DFT results

[r²SCAN+rVV10] Si(100)-(2×1) with two H per dimer, one on each dimer atom, reaction HfCp2Cl2 → Hf(C5H5)2Cl* + Cl* (opening one of the surface's Si-Si bonds; HfCp2Cl2 = dichlorobis(cyclopentadienyl)hafnium), 1.18 nm² cell: length of the new Hf-Si bond in the product = 2.81 Å, length of the new Cl-Si bond in the product = 2.09 Å